First-principles data

trigonal FeCo₂Si₆ in P3̄m1, #164, (101̄0) facet, 6.5 Å thick layer | DFT (PBEsol) (remark: doubtful) | surface energy 2.09 J/m2
trigonal MoSSe in P3̄m1, #164, sheet, 3 monolayers | HSE03 (remark: doubtful) | ionization potential 4.90 eV